DFT results

monoclinic InGaZnO4 (space group P2/m, No. 10), Si-for-Ga substitution neighboring an O interstitial, Ga and Zn ordered in rows, charge -1, C1 symmetry, local vibrational mode: the 2nd highest of 4 by r2SCAN (remark: its lab check passed, but had no case like this) → isotope shift of the harmonic wavenumber (³⁰Si in place of ²⁸Si at the defect's Si) -9.1 cm-1
gaseous Mo(CO)(PH3), name: carbonyl(phosphine)molybdenum by CCSD(T)//ωB97X-D3(BJ) (remark: not checked against measurements; a large triples correction; a ground state's spin is unsure; the neutral has a lower form) → adiabatic ionization energy 5.78 eV
LiNi2Si (space group Fm-3m), r2SCAN structure by LAK → product ρλ of resistivity and mean free path (constant mean free path) 6.38 ×10⁻¹⁶ Ω m²
the gas-phase dissociative ionization e⁻ + RuF → Ru + F⁺ + 2 e⁻ by B2GP-PLYP-D3(BJ)//ωB97X-D3(BJ) (remark: not checked against measurements; includes a large, rough spin-orbit shift; an atom's spin-orbit lowering may be too small) → thermochemical threshold energy at 0 K 21.63 eV